First-principles data

compound	symmetry	system	theory	result
Ba2ZrTiO6	P4mm	-	vdW-DF-C09	volume 13.8 Å³ per atom
ZrGeSi	F222	(110) facet, film 8.9 angstroms in thickness	r2SCAN meta-GGA	DOS near E_F (about ±0.4 eV) 0.517 states/eV per atom